Calculations on Bi3Sb in Cmc21, orthorhombic (no spin) with r2SCAN+D4 yield an E_form of 0.0 eV atom⁻¹.
With DFT-PBE, we obtain for MgTeO3 in Pnma an E_form of -1.7 eV atom⁻¹.
With r2SCAN+rVV10, we obtain for RbVF6 in F-43m, cubic an E_form of -3.1 eV atom⁻¹.
Calculations on WSBr in F-43m, cubic with r2SCAN+rVV10 yield an E_form of -0.7 eV atom⁻¹.
Calculations on Na2PtH4 in I4/mmm with r2SCANh yield an E_form of -0.5 eV atom⁻¹.
Calculations on BeCl2 in I-42d, tetragonal with r2SCAN+U yield an E_form of -1.6 eV atom⁻¹. Experiment gives BeCl2 (phase not stated) a formation enthalpy of -512 kJ/mol (298 K).
Calculations on NaCeIO6 in P312, trigonal with DFT (r2SCAN) yield an E_form of -1.6 eV atom⁻¹.
Calculations on SrAg2SnSe4 in P3121 with HSEsol yield an E_form of -0.8 eV atom⁻¹.